DFT results

## BaSr4O5 (C2/m)
Boltzmann equation in r²SCAN results
share of the lattice thermal conductivity that is tunnelling between modes at 300 K by the Boltzmann equation in r2SCAN: 8.64 %
ratio of the best direction's lattice thermal conductivity to the worst's at 300 K by the Boltzmann equation in r2SCAN: 1.55
lattice thermal conductivity in its worst direction at 300 K by the Boltzmann equation in r2SCAN: 3.22 W/(m K)
mean width of the phonons, as a share of their frequency, in r2SCAN at 300 K: 3.8 %
mean lattice thermal conductivity in r2SCAN at 300 K: 4.15 W/(m K)

## LiSn4 (P-6m2), (11-20) surface
r²SCAN results
work function: 3.89 eV

## K3IrB (P4/nmm)
r²SCAN results
width of the clear window above the lowest plasmon: 0.00 eV
width of the hyperbolic range of photon energy: 0.00 eV
chroma C*: 45
lightness L*: 71
redness a*: -10
yellowness b*: 43

## GeNbCl5F3 (P-1)
G0W0@r²SCAN results
computed excess of the least direct gap over the band gap by G0W0, before the exciton: 0.06 eV

## Cu3ZnGa3 (R3m)
r²SCAN, from the Fermi surface results
mean plasma frequency: 7.79 eV

## Nb2C (P-3m1)
GGA-PBEsol results
computed band gap: 0.00 eV
measured: NbC0.5 (alloy, orthorhombic): band gap 0 eV (a metal, no gap)

## Co2P (Fm-3m)
GGA-PBEsol results
net moment: 0.00 μB/atom

## HfTiAl5Si (Pmm2)
r²SCAN results
shear modulus: 103 GPa
Young's modulus: 241 GPa

## NbBe2C2 (P-3m1)
r²SCAN results
energy of formation: -0.35 eV/atom

## Ag4SeO4 (I-4)
HSEsol results
computed band gap: 0.47 eV

## Pd5B2 (C2/c)
r²SCAN results
plasma energy in r2SCAN: 4.26 eV
resistivity at 300 K of a square wire 8 nm wide in r2SCAN: 33.8 μΩ cm
phonon-limited resistivity at 77 K by Ziman's formula in r2SCAN: 3.07 μΩ cm
Drude lifetime of the electrons at 300 K in r2SCAN: 14.0 fs
rise of the phonon-limited resistivity with temperature at 300 K in r2SCAN: 0.378 % per K
ratio of the highest to the lowest resistivity by direction in r2SCAN: 1.32

## CoB (Cmcm)
r²SCAN results
energy of formation: -0.27 eV/atom

## cadmoselite (CdSe)
a photodiode's simulation (drift-diffusion, with HSE06's gap and carriers and r²SCAN+rVV10's spectrum) results
bandwidth-efficiency product: 0.00 GHz
quantum efficiency at 850 nm: 0.00 %

## NaBa6In2O6 (I4/mmm)
r²SCAN results
net moment: 0.00 μB/atom

## arsenopyrite-type FeAsSe, (100) facet, NSP calculation
r²SCAN+rVV10 results
surface energy: 1.22 J/m2

## CdSnSe3 (C222_1)
r²SCAN+rVV10 results
energy above competing phases: 39 meV/atom

## t-HfO2
r²SCAN results
density: 10.50 g/cm³
energy above competing phases: 48 meV/atom
cohesive energy: 7.77 eV/atom
measured: HfO2 (phase not stated): density 10.1 g/cm³, cohesive energy 7.815 eV per atom (heats of formation)

## Lu2CuMnO6 (P2_1/c)
r²SCAN+U results
volume: 10.6 Å³/atom

## Tl2Pd3PtTe6 (P-3m1)
HSE06, intrinsic part, bands filled at 300 K results
spin Hall conductivity in HSE06: 21 ħ/e S/cm
spin Hall conductivity in HSE06 with the spin along its own flow: 7 ħ/e S/cm

## TiCr2SiB4 (Pmmm)
r²SCAN results
largest atomic moment: 1.10 μB
magnetisation: 0.00 T
size of the spin polarisation at Fermi level: 0.00 %
lead of parallel spins over the best other order: -11 meV per magnetic atom

## Mn3FeO4 (C2/m)
r²SCAN+U results
computed least direct gap: 1.76 eV

## CaCr2O7 (P2_1)
r²SCANh results
computed least direct gap: 3.99 eV
density: 2.24 g/cm³
energy above competing phases: 69 meV/atom

## Li4Cu2Te3 (P-3m1)
r²SCAN+D4 results
computed least direct gap: 1.68 eV

## VW6O12 (R3)
r²SCANh results
computed band gap: 1.16 eV